{"formula": "Na2CS3", "sg": "C2/c", "case": "Zn substituting for Na, 1 in 12", "xc": "HSE", "remark": "doubtful: it includes the strain energy of another functional's geometry", "energy of substitution [eV]": 2.00}